Q: What does r²SCAN+rVV10 shifted to the HSE06 gap give for KSbSe2 (space group P-1)?
A: The calculated absorption threshold measured from the band-gap energy is 0.08 eV, the direct absorption edge (α = 10 μm⁻¹) is 2.48 eV, the α_direct at λ = 589 nm is 0.00 per μm and the ideal PCE at 0.5 μm absorber thickness (direct transitions only) is 18.5 %.

Task: estimate the r²SCAN shifted to the HSE06 gap + SOC result for Cs3Na2NpS6 (space group C2/m).
Answer: calculated absorption threshold measured from the band-gap energy 0.00 eV, direct absorption edge (α = 10 μm⁻¹) 2.38 eV, α_direct at λ = 589 nm 1.2 per μm and ideal PCE at 0.5 μm absorber thickness (direct transitions only) 28.6 %

Q: What does r²SCAN+U+rVV10 give for NH4NiPO4·H2O (space group Pmn2_1)?
A: The first-order pressure coefficient of the electronic gap is 18.7 meV/GPa, the calculated band gap volume deformation potential is -1.14 eV, the calculated derivative of the smallest direct gap with respect to ln V is -1.17 eV, the relative change in magnetic moment per unit volumetric strain, (dM/M)/(dV/V) is 0.00 and the bulk modulus −V(∂P/∂V) is 60.8 GPa.

Q: What does r²SCAN+rVV10 give for La2Te3 (space group Pnma)?
A: The mh* (∥ c) is 0.40 m_0, the effective mass of holes in the a direction is 0.60 m_0 and the mh* along b is 1.9 m_0.